W2SnO8 (P-3m1, no. 164) | MACE-MPA-0+D3(BJ) (machine-learned potential) | mean atomic volume 17.1 Å^3/atom